CrAu2 (space group Pnma, No. 62)
functional: DFT (PBEsol)
remark: not the ground state
ρ: 15.16 g/cm3
mean nearest-neighbor separation: 2.772 Å
cell parameter a: 5.006 Å
lattice constant b: 4.642 Å
lattice parameter c: 8.408 Å
⟨d⟩ from the Au site to its 12 NNs: 2.850 Å

ordered Na0.25Li0.75NbO3 (space group Im-3m, No. 229)
functional: AK13
remark: doubtful
average electron effective mass: 0.47 m_0

MnRhCoAl (space group P-43m)
functional: DFT (PBEsol)
E_form: -0.41 eV atom⁻¹

La2InO2 (space group I4/mmm), -1.6% biaxial strain in the (001) plane
functional: HSEsol
volume per atom: 23.5 Å³ per atom

Ni5Al3 (space group P3m1, No. 156), spin-polarized, FM
functional: optPBE-vdW
E_form: -0.15 eV atom⁻¹

K4AuI2Cl (space group Imma, No. 74)
functional: DFT (PBEsol)
E_form: -1.30 eV atom⁻¹

NaScBi2O6 (space group R3)
functional: DFT (PBEsol)
bulk elastic modulus: 103 GPa

ordered ZnSe0.25S0.25Te0.5 (space group Aem2, No. 39)
functional: PET-OMat-S (machine-learned potential)
energy relative to the ordered I-4 structure: 0.510 meV/atom

Pb4SbAsBr2 (space group I-4m2), +3% biaxial strain in the (001) plane
functional: DFT (r2SCAN)
strain energy Es: 15.73 meV/atom
direction-averaged in-plane stress σip (positive for tension): 2.416 GPa

VZnHgGa (space group Pmmm)
functional: HISS
N(E) within ~0.4 eV of EF: 0.231 states/eV per atom

corundum-type Mg4Ta2O9, +2% (11-20) biaxial strain
functional: DFT (r2SCAN)
hole eff. mass (directional harmonic avg.): 1.250 m_0

H3PO4 (space group Cm, No. 8), at 1 GPa
functional: DFT (LDA)
remark: doubtful: it relaxed to a cell whose proportions differ from the given one's by over 8%
hole eff. mass (directional harmonic avg.): 2.056 m_0